Simulation summary

Compound; Symmetry; Case; Functional; Remark; Result
Sc5PtNi4; P4/mmm; neutral scandium vacancy (site 3 of 3), periodic cell with 40 atoms; DFT (r2SCAN); -; "avg. 1NN radial relaxation around the defect (+ outward, − inward) 0.000 Å; maximum host-atom displacement Δr_max 0.348 Å"
ZnGa2SnN4; Pmm2; Pb substituting for Sn, 1 in 4; hybrid DFT (HSE06); doubtful: it includes the strain energy of another functional's geometry; substitution energy 2.07 eV